PBEsol ΔSCF on r2SCAN+rVV10 geometries run on adsorbate-free W(110), N atom (bonded to 2 C and Zr) of intact adsorbed Zr(NMe2)4, coverage 0.88 per nm² (remark: not checked against measurements; at best metastable, as a reacted form is lower; the hole is probably overscreened in this small cell; a charge-transfer final state, so the main line may lie higher) finished: N 1s binding energy plus the adsorbate-free surface's work function, minus the 1s binding energy of N bonded to 2 C and Zr in gas-phase Zr(NMe2)4 = 0.17 eV
HSE06 ΔSCF on r2SCAN geometries run on wurtzite AlN (space group P63mc), defect pair of a Ca-for-Al substitution and a Ti-for-Al substitution, charge 0, atom: N with 1 Ti at 1.85 Å, 2 Al at 1.87 Å and 1 Ca at 2.23 Å, 1.9 Å from the defect (remark: such values missed their lab check) finished: change in nitrogen 1s binding energy from its perfect-crystal value = -0.26 eV
HSE06 ΔSCF on r2SCAN+rVV10 geometries run on Si(100)-(2×1), with one F on each dimer atom, N atom (in C2H6N; bonded to 2 C, and to Si of the surface) of reacted ZrCp(NMe2)3 (split into C9H17FN2Zr (with F from the slab, on F) and C2H6N (on Si)), coverage 0.85 per nm² (remark: not checked against measurements; other products may be lower) finished: N 1s core-level shift (CLS) vs. gas-phase CpZr(NMe2)3 N bonded to 2 C and Zr, mean of 3 alike atoms = 1.25 eV
r2SCAN ΔSCF on r2SCAN+rVV10 geometries run on bare hexagonal La2O3(0001) surface, N atom (bonded to 2 C and Si, and to La of the surface) of intact adsorbed SiMe3(NMe2), coverage 0.83 per nm² (remark: not checked against measurements; a little less sure, as it converged slowly) finished: N 1s core-electron binding energy (CEBE) relative to that of N with 2 C and one Si as bonded neighbours in the free Me3SiNMe2 molecule = -0.18 eV, core-hole screening contribution to the N 1s BE shift with respect to N bonded to 2 C and one Si in the free Me3SiNMe2 molecule = -1.20 eV
r2SCAN ΔSCF on r2SCAN+rVV10 geometries run on amorphous HfO2 with a surface OH density of 6.7 nm⁻², N atom (in C7H11HfN; bonded to 2 C and Hf, and to Hf of the surface) of the adsorbed product of the step O-H* + O-Hf(C5H5)(NMe2)2* → (O)2Hf(C5H5)(NMe2)* + HNMe2 (earlier: HfCp(NMe2)3 binds at O-H and loses NMe2 as HNMe2), coverage 0.84 per nm² (remark: not checked against measurements; one small patch, and a learned potential made the glass; the product may have lower forms) finished: core-level N 1s binding-energy shift relative to N bonded to 2 C and Hf in gaseous HfCp(NMe2)3, a mean over 3 such atoms = -0.41 eV, initial-state term of the N 1s BE shift, ref. N bonded to 2 C and Hf in gaseous HfCp(NMe2)3 (average of 3 such atoms) = 0.51 eV, final-state (screening) part of the N 1s shift relative to N bonded to 2 C and Hf in gaseous HfCp(NMe2)3, a mean over 3 such atoms = -0.92 eV
HSE06 ΔSCF run on SiO2 on Si3N4, N atom (bonded to 2 Si at 1.62 to 1.65 Å with an angle of 132°; 3.8 Å from the defect's centre; 2.6 Å into the amorphous Si3N4 from the interface) at a Si dangling bond (backed by two N and one O) with As in place of the Si (charge -2; at the interface) in a stack (remark: atoms' shifts narrowly missed their lab check; one small model of the interface) finished: N 1s BE shift (reference: mean peak position inside the amorphous Si3N4, defect absent) = -2.89 eV
r2SCAN ΔSCF on HSE06 geometries run on Al2O3/GaN(0001) stack, N atom (bonded to 3 Ga at 1.84 to 1.85 Å; 2.1 Å from the defect's centre; 6.1 Å into the GaN from the interface at the N face (000-1) of GaN) at a Ga vacancy (charge -3; 6.1 Å into the GaN from the interface at the Ga face (0001) of GaN) in a stack (remark: atoms' shifts narrowly missed their lab check; one small model of the interface; the glass has partly ordered) finished: N 1s core-level shift relative to the same atom in the defect-free structure = -2.34 eV
PBEsol ΔSCF on r2SCAN+rVV10 geometries run on pristine InP (110) facet, N atom (bonded to 2 C and Hf; one of 2 alike) of intact adsorbed Hf(NMe2)4, coverage 0.68 per nm² (remark: not checked against measurements) finished: N 1s ΔBE (ref.: N bound to 2 C and 1 Hf in gaseous Hf[N(CH3)2]4) = -0.05 eV